According to r²SCAN+rVV10, Y8HfN8F2 (space group C2/m) has a density of 6.51 g/cm³, an energy above competing phases of 13 meV/atom, a cohesive energy of 6.65 eV/atom and a states at Fermi level of 0.14 per eV per atom.